Calculated properties

[LAK with a full core hole on r2SCAN geometries] amorphous InGaZnO4 of low density (5.53 g/cm³), O atom (neighbours Ga at 1.82 Å (which has 4 O), Zn at 2.02 Å (5 O), In at 2.08 Å (5 O); 2.38 Å from the defect) at an O vacancy (charge +2; the missing O was bonded to 1 In and 2 Ga; nearest metals In at 2.3 Å, Ga at 2.5 Å, Zn at 2.9 Å, Ga at 3.1 Å and Ga at 3.5 Å) (remark: such values missed their lab check; a learned potential made the glass): change in oxygen K-edge X-ray absorption onset energy from that of the same atom without the defect = 0.04 eV, O K-edge XAS centroid shift vs. the same atom in the defect-free structure = -0.17 eV